[DFT-PBE] LuSi₂NbO₈ in I4̄m2 (remark: without LO-TO splitting): highest optical phonon frequency at Γ = 1022 cm^-1
[DFT-PBEsol] cubic cadmium selenide in F4̄3m, +1.5% biaxial strain in the (111) plane, other dimensions held: energy relative to the unstrained structure = 3.912 meV atom⁻¹, ⟨σ_∥⟩ (tension positive) = 1.682 GPa